Computed values

MgSb4O11 [C2], (010) surface by r2SCAN (remark: may be polar) -> surface energy 1.44 J m-2
HfBe4N4 [I4/m] by r2SCAN -> DOS effective mass of electrons m_de 1.99 m_e, hole density-of-states effective mass 1.69 m_e, minimum energy separation to the next conduction band for states near the CBM 2.95 eV, lightest principal electron mass 0.30 m_e, electron effective mass in the heaviest direction 1.04 m_e, energy separation between the CBM and the opposite-spin conduction band edge 0.00 eV
Na2Ga11O17 [R-3m] by r2SCAN -> magnetic moment 0.00 μB per atom
Sc3AsSe2 [R-3m], spin-orbit: if heavy by r2SCAN -> minimum over directions of the phonon-limited resistivity ρ at 300 K (r2SCAN, with SOC correction if any) 25.82 μΩ·cm, maximum-to-minimum directional resistivity ratio from r2SCAN with any spin-orbit coupling correction 1.06, ρ_ph(77 K) from Ziman's formula (r2SCAN, with any SOC correction) 3.38 μΩ·cm, (1/ρ)(dρ/dT) of the phonon-limited resistivity at 300 K in r2SCAN with any SOC correction 0.374 % per K, Drude relaxation time at 300 K (r2SCAN, with any spin-orbit correction) 14.5 fs, unscreened free-carrier plasma energy (r2SCAN meta-GGA, any SOC correction included) 3.55 eV
NaZnBr3 [R-3] by r2SCAN -> magnetic moment 0.00 μB per atom
NbO2 [I41/amd] by r2SCAN, for the best-conducting or the mean polarisation -> energy of the lowest-lying plasmon mode for the most conducting or the mean polarization 2.66 eV
CoBe2CuO4 [R3m] by r2SCAN+U -> cell volume per atom 8.3 Å³ per atom
AlBe3AgO5 [R-3m] by r2SCAN -> calculated energy gap 2.22 eV
Al3CuSb2Te2 [P-4m2] by Boltzmann equation in r2SCAN -> fraction of the phonon thermal conductivity carried by interband tunneling at 300 K (r2SCAN BTE) 1.16 %, lattice thermal conductivity anisotropy ratio κ_max/κ_min at 300 K (BTE, r2SCAN) 1.86, worst-direction phonon thermal conductivity k_ph at 300 K (Boltzmann transport, r2SCAN) 8.64 W/(m K), mean ratio of phonon line width to phonon frequency at 300 K (DFT-BTE, r2SCAN) 0.68 %, κ_l,avg at T = 300 K (r²SCAN) 13.6 W/(m K)
CoZnIn2 [P42/mnm] by r2SCAN -> cell volume per atom 18.6 Å³ per atom
Zn4K10Ge4Se3S14 [R3m] by HSE06 -> calculated min. direct gap 2.95 eV, crystallographic density D_x 2.76 g/cm³, energy relative to competing phases 2 meV per atom
ordered K0.5Li0.5BaAgTe3 [Pmmn] by r2SCAN+rVV10 -> reflectance difference between polarizations at 633 nm 43 points, red-green coordinate a* minus yellow-blue coordinate b* 38
CaBe2Zn9 [I41/amd] by r2SCAN -> formation enthalpy -0.16 eV per atom
Ta3Hg2Se6 [Pc] by r2SCAN+rVV10 (remark: the magnetic order is undecided) -> magnetic moment 0.18 μB per atom
SnGeTe2 [R3m] by r2SCAN -> shear modulus G 12 GPa, Young's modulus of elasticity 30 GPa
ZnCuLi4Si2 [P-4m2] by r2SCAN -> cell volume per atom 12.8 Å³ per atom
Mg2LiSbP(101) surface [Immm] by r2SCAN+rVV10 -> surface energy 0.44 J m-2
CuBTe2 [I-42d] by r2SCAN+rVV10 -> magnetic moment 0.00 μB per atom
Nd7Ru8O24 [Pm] by r2SCAN -> cell volume per atom 12.3 Å³ per atom
Ta4Cu2O11 [C2221] by r2SCAN+U -> magnetic moment 0.00 μB per atom
BaPdSc4O12H8 [P-1] by the Bethe-Salpeter equation (on r2SCAN's bands) -> BSE binding energy of the lowest singlet exciton 2.223 eV, energy of the lowest singlet exciton relative to the lowest triplet 466.2 meV, splitting between the lowest singlet and the first non-dark singlet 1959 meV, first bright exciton energy above S_1 2054 meV
Mg8Ni5O14 [P-1] by r2SCAN+U -> cell volume per atom 9.4 Å³ per atom
Tc4ZrGe3 [Im-3m] by r2SCAN -> crystallographic density D_x 9.87 g/cm³, energy relative to competing phases 202 meV per atom, cohesive energy 5.48 eV per atom, DOS(E_F) 0.73 per eV per atom
Ni4Be3Ga [Im-3m] by PBEsol -> magnetic moment 0.00 μB per atom
Co4Si3O12(001) surface [I-42d], nonmagnetic calculation by r2SCAN (remark: may be polar) -> surface energy 1.63 J m-2
W3Nb(12-38) surface [R-3m] by r2SCAN -> work function φ 4.08 eV
BiPb6TlCs8O12 [R3] by HSE06 -> formation enthalpy -1.17 eV per atom
Zr7B2N6 [P-3m1] by r2SCAN -> shear modulus G 167 GPa, Young's modulus of elasticity 412 GPa
Ti5La2O13 [C2] by r2SCAN -> formation enthalpy -3.41 eV per atom
Bi3LaSrSi3O13 [P63], temperature: 300 by Boltzmann equation in PET-MAD, on a structure that the potential relaxed and DFT didn't -> relative weight of the Wigner coherence term in κ_lat at 300 K (BTE with an ML interatomic potential) 50.78 %, MLIP-BTE ratio of four-phonon to total scattering for heat-conducting modes at T = 300 K 10.5 %, phonon mean free path at 50% cumulative lattice thermal conductivity at 300 K (BTE, machine-learning potential) 7.9 nm, phonon thermal conductivity along a at 300 K from the BTE with MLIP force constants 0.90 W/(m K), phononic thermal conductivity κ_ph parallel to the crystallographic b axis at 300 K from the BTE with a machine learning potential (MLP) 0.90 W/(m K), κ_ph ∥ c (300 K, BTE, ML potential) 1.18 W/(m K)
PtPdP4(100) surface [P21/c] by r2SCAN -> surface energy 1.38 J m-2
dmitryivanovite (Al2CaO4) by HSE06 -> calculated min. direct gap 6.30 eV